Calculated properties

We ran CCSD(T)//ωB97X-D3(BJ) on the gas-phase protolysis WH2(CH3)4 + H2 → WH3(CH3)3 + CH4 (remark: the same calculation in ωB97M-V missed its lab check on activation energies; its basis overbinds saddles with such heavy atoms, so the barrier is probably too low) and found that its enthalpy of the singlet transition state relative to the separated reactants at 298 K is 46.1 kJ mol⁻¹.
When the gas-phase addition RuOF4 + N2H4 → Ru(NH2NH)(OH)F4 is calculated with PBE0-D3(BJ)//ωB97X-D3(BJ) (remark: not checked against measurements), the enthalpic barrier at 298 K from infinitely separated reactants along the triplet reaction path is -10.5 kJ mol⁻¹.
When the gas-phase ligand exchange AlF3 + Si(CH3)3(N(CH3)2) → Al(N(CH3)2)F2 + SiF(CH3)3 is calculated with PW6B95-D3(BJ)//ωB97X-D3(BJ) (remark: not checked against measurements; the saddle lies below the separated products), the enthalpy of the singlet transition state relative to the separated reactants at 298 K is -60.0 kJ mol⁻¹.
When the protonolysis reaction BF2CH3(g) + HF(g) → BF3(g) + CH4(g) is calculated with PW6B95-D3(BJ)//ωB97X-D3(BJ) (remark: the same calculation in ωB97M-V missed its lab check on activation energies), the enthalpy of the singlet transition state relative to the separated reactants at 298 K is 101.1 kJ mol⁻¹.
We ran PBE0-D3(BJ)//ωB97X-D3(BJ) on the gas-phase silylation Ti(CH3)2Cp2 + Si2H6 → Ti(SiH3)(CH3)Cp2 + SiH3CH3 (remark: not checked against measurements; part of the path wasn't followed, so the barrier may be higher) and found that its enthalpy of the singlet transition state relative to the separated reactants at 298 K is 178.5 kJ mol⁻¹.
When the gas-phase protolysis MoO2(OH)Br + H2O → MoO2(OH)2 + HBr is calculated with CCSD(T)//ωB97X-D3(BJ) (remark: the same calculation in ωB97M-V missed its lab check on activation energies; its basis overbinds saddles with such heavy atoms, so the barrier is probably too low), the enthalpy of the singlet transition state relative to the separated reactants at 298 K is 47.3 kJ mol⁻¹.
When the gas-phase ligand-exchange reaction HfH(CH3O)3 + SiH4 → HfH2(CH3O)2 + SiH3OCH3 is calculated with r2SCAN-D4//ωB97X-D3(BJ) (remark: not checked against measurements; the saddle lies below the separated products), the enthalpy of the singlet transition state relative to the separated reactants at 298 K is 44.7 kJ mol⁻¹.
When the protonolysis reaction BBr3(g) + HN(CH3)2(g) → BBr2N(CH3)2(g) + HBr(g) is calculated with ωB97M-V//ωB97X-D3(BJ) (remark: this method missed its lab check on activation energies), the enthalpy of the singlet transition state relative to the separated reactants at 298 K is -29.0 kJ mol⁻¹.
When the gas-phase protolysis AlH(CH3)2 + PH3 → Al(CH3)2(PH2) + H2 is calculated with PBE0-D3(BJ)//ωB97X-D3(BJ) (remark: the same calculation in ωB97M-V missed its lab check on activation energies), the enthalpy of the singlet transition state relative to the separated reactants at 298 K is 37.8 kJ mol⁻¹.
We ran r2SCAN-D4//ωB97X-D3(BJ) on the gas-phase oxygen transfer Rh(Me-amd)(CO)2 + N2O → RhO(Me-amd)(CO)2 + N2 (Me-amd: N,N'-dimethylacetamidinate) (remark: the same calculation in ωB97M-V missed its lab check on activation energies; part of the path wasn't followed, so the barrier may be higher; a far lower saddle may exist) and found that its enthalpy of the singlet transition state relative to the separated reactants at 298 K is 155.5 kJ mol⁻¹.
We ran PW6B95-D3(BJ)//ωB97X-D3(BJ) on the bimolecular gas-phase insertion step GeH2 + TiBr4 → Ti(GeH2Br)Br3 (remark: the same calculation in ωB97M-V missed its lab check on activation energies) and found that its enthalpy of the singlet transition state relative to the separated reactants at 298 K is -32.2 kJ mol⁻¹.
When RuCl4 + N2O → RuOCl4 + N2 (O transfer, gas phase) is calculated with ωB97M-V//ωB97X-D3(BJ) (remark: this method missed its lab check on activation energies; a ground state's spin is unsure; spin-contaminated; a far lower saddle may exist), the enthalpy of the singlet transition state relative to the separated reactants at 298 K is 174.8 kJ mol⁻¹.
We ran ωB97M-V//ωB97X-D3(BJ) on the gas-phase protolysis Sc(MeCp)3 + HI → Sc(MeCp)2I + MeCpH (MeCpH: 1-methylcyclopentadiene) (remark: this method missed its lab check on activation energies) and found that its enthalpy of the singlet transition state relative to the separated reactants at 298 K is 10.2 kJ mol⁻¹.
When the protonolysis reaction SiH2I2(g) + PH3(g) → PH2SiH2I(g) + HI(g) is calculated with ωB97M-V//ωB97X-D3(BJ) (remark: this method missed its lab check on activation energies), the enthalpy of the singlet transition state relative to the separated reactants at 298 K is 115.9 kJ mol⁻¹.
When the gas-phase ligand-exchange reaction PtH(CH3)(CO)2 + BH3 → PtH2(CO)2 + BH2CH3 is calculated with CCSD(T)//ωB97X-D3(BJ) (remark: not checked against measurements; its basis overbinds saddles with such heavy atoms, so the barrier is probably too low), the enthalpy of the singlet transition state relative to the separated reactants at 298 K is -0.7 kJ mol⁻¹.
We ran ωB97M-V//ωB97X-D3(BJ) on the gas-phase ligand exchange Al(CH3CH(CH3)O)(CH3)2 + SiCl(CH3)3 → Al(CH3CH(CH3)O)(CH3)Cl + Si(CH3)4 (remark: not checked against measurements) and found that its enthalpy of the singlet transition state relative to the separated reactants at 298 K is 80.0 kJ mol⁻¹.
When the gas-phase ligand-exchange reaction TaHI4 + SiH4 → TaH2I3 + SiH3I is calculated with CCSD(T)//ωB97X-D3(BJ) (remark: not checked against measurements; its basis overbinds saddles with such heavy atoms, so the barrier is probably too low), the enthalpy of the singlet transition state relative to the separated reactants at 298 K is 76.1 kJ mol⁻¹.
When the gas-phase reaction Ru(acac)2(CO) + cyclo[NHSiH2NHSiH2] → RuH(cyclo[NSiH2NHSiH2])(acac)2(CO) (second reactant: a molecular model of a silazane ring of two Si; surface modeled: silicon nitride; acac: acetylacetonate) is calculated with ωB97M-V//ωB97X-D3(BJ) (remark: not checked against measurements; a structure keeps a stray imaginary mode), the enthalpy of the singlet transition state relative to the separated reactants at 298 K is 185.3 kJ mol⁻¹.
When the protonolysis reaction CrO2Cl2(g) + HI(g) → CrO2ClI(g) + HCl(g) is calculated with CCSD(T)//ωB97X-D3(BJ) (remark: the same calculation in ωB97M-V missed its lab check on activation energies; its basis overbinds saddles with such heavy atoms, so the barrier is probably too low), the enthalpy of the singlet transition state relative to the separated reactants at 298 K is 68.7 kJ mol⁻¹.
When the gas-phase ligand-exchange reaction WH2(O)F2 + SiH4 → WH3(O)F + SiH3F is calculated with r2SCAN-D4//ωB97X-D3(BJ) (ωB97X-V for some structures) (remark: not checked against measurements), the enthalpy of the singlet transition state relative to the separated reactants at 298 K is 35.6 kJ mol⁻¹.
When the gas-phase reaction Hf(CH3O)(MeCp)2(CH3) + Si(O)(OSiH3)2 → Hf(OSi(OSiH3)2(cyclo[C(CH3)CHCHCHCH]))(CH3O)(MeCp)(CH3) (second reactant: a molecular model of a silanone, which is an Si=O; surface modeled: silica) is calculated with PBE0-D3(BJ)//ωB97X-D3(BJ) (remark: not checked against measurements), the enthalpy of the singlet transition state relative to the separated reactants at 298 K is 12.2 kJ mol⁻¹.
When the bimolecular gas-phase insertion step SiF2 + RuOF4 → RuO(SiF3)F3 is calculated with PW6B95-D3(BJ)//ωB97X-D3(BJ) (ωB97X-V for some structures) (remark: the same calculation in ωB97M-V missed its lab check on activation energies), the enthalpy of the singlet transition state relative to the separated reactants at 298 K is -6.6 kJ mol⁻¹.